Calculated properties

compound  case  method  remark  result
GaSe  sheet, two layers, parallel, Se over a deeper Se  HSE06+D3  -  calculated smallest valence-to-conduction band gap at the same k-point 2.321 eV; interlayer binding energy of the bilayer 0.186 J/m2
Po$_3$Bi$_2$  ultrathin sheet, 2L, θ = 0°, Po aligned over a deeper Po atom  DFT (LDA)  doubtful: the gap is so narrow that the bands may be crossed or inverted  calculated smallest valence-to-conduction band gap at the same k-point 0.429 eV
Po2Bi2S  sheet, two layers, parallel, Po over Bi  HSE06+D3  -  calculated smallest valence-to-conduction band gap at the same k-point 0.959 eV; interlayer binding energy of the bilayer 0.258 J/m2
Ca$_2$In$_2$S$_5$ (calcium indium sulfide)  ultrathin sheet, 180°-twisted bilayer, S-on-S stacking  GW (G0W0 from r2SCAN)  -  calculated smallest valence-to-conduction band gap at the same k-point 2.424 eV